r2SCAN+D3(BJ) gives neutral Pt on the Se site (site 4 of 4) in trigonal Hf3PtSe8 [#164] (48-atom cell) a mean outward shift of the defect site's first shell of neighbours of -0.078 Å and a largest shift of a host atom of 0.107 Å.